Simulation summary

Q: What does DFT-PBEsol give for diffusive transport of scandium in the bulk of aluminum (remark: the same calculation in r2SCAN missed its lab check)?
A: The energy penalty for substitutional occupancy by Sc relative to its most stable state there is 0.00 eV and the energy difference between the substitutional Sc–vacancy pair on Al sites and the most stable state of Sc there is 0.69 eV.